Simulation summary

[PBE] trigonal PdCo2Si6 (10-11) (space group P-3m1), thickness t = 6.2 Å (remark: doubtful: it includes the strain energy of another functional's geometry): γ_surf = 1.09 J/m^2
[PBE] Cd2Mn3Te5 (space group R3m), (11-20) surface, 6.8 Å film (remark: not the ground state; doubtful: it includes the strain energy of another functional's geometry): γ_surf = 0.33 J/m^2
[PBE] monoclinic ordered In0.6Ga0.4As (010) (space group Cm), thickness t = 4.2 Å: γ_surf = 0.37 J/m^2
[PBE] wolframite-type ScNbO4 (001), thickness t = 5.1 Å (remark: doubtful: it includes the strain energy of another functional's geometry): γ_surf = 0.99 J/m^2
[PET-MAD-S 1.6 (machine-learned potential)] wurtzite GaSb (10-10) (space group P63mc), thickness t = 3.7 Å: γ_surf = 0.42 J/m^2
[BLYP] orthorhombic CoNiGe2 (100) (space group Pmn21), thickness t = 6.8 Å (remark: doubtful: it includes the strain energy of another functional's geometry): γ_surf = 1.06 J/m^2
[PET-OMat-S (machine-learned potential)] tetragonal CsPbBr3 (100) (space group I4/mcm), thickness t = 16.6 Å: γ_surf = 0.09 J/m^2
[PET-OMAD-S (machine-learned potential)] antifluorite Ca2Si (111), thickness t = 16.6 Å: γ_surf = 0.49 J/m^2
[PBEsol] TiMoSi2 (space group Pmn21), (100) surface, 3.9 Å film: γ_surf = 2.21 J/m^2
[PET-OMat-S (machine-learned potential)] B32 LiAl (110), thickness t = 20.2 Å: γ_surf = 0.72 J/m^2
[PET-MAD-S 1.6 (machine-learned potential)] tetragonal Ga2S2Te (100) (space group I41md), thickness t = 10.8 Å (remark: doubtful: the cell's symmetry or starting geometry may have kept it from a lower structure): γ_surf = 0.82 J/m^2
[PBE] cubic SrF2 (311), thickness t = 5.3 Å: γ_surf = 0.87 J/m^2; vs experiment: SrF2 (fluorite, Fm-3m): surface energy = 0.26 J/m² (controlled cleavage)
[PBE] wurtzite GaP (space group P63mc), (11-20) surface, 9.6 Å film (remark: doubtful: it includes the strain energy of another functional's geometry): γ_surf = 0.69 J/m^2; vs experiment: GaP (F-43m): surface energy = 1.5 J/m² (single crystal, (110) face, indentation bend fracture)
[PBEsol] monoclinic NiAs2 (001) (space group C2/c), thickness t = 10.5 Å: γ_surf = 1.19 J/m^2
[PBE] SrAl4 (space group I4/mmm), (100) surface, 4.5 Å film: γ_surf = 0.85 J/m^2
[PET-OMAD-S (machine-learned potential)] HfGa2 (space group I41/amd), (001) surface, 6.3 Å film: γ_surf = 1.37 J/m^2